First-principles data

* AlGaInAs3 (Imm2): PBE+D3 (remark: doubtful: the gap is so narrow that the bands may be inverted) mean electron mass 0.02 m_e
* delafossite copper indium oxide, (11-20) slab, 8.4 Å thin film: LDA+U electron affinity 4.82 eV
* In3As2Sb (I-4m2), Si substituting for Sb, 1 in 5: PBE (remark: doubtful) substitution energy 1.12 eV
* CrF2 (P21/c), (010) surface, 4.6 Å film: PBE+U largest spin moment on one atom 3.838 μB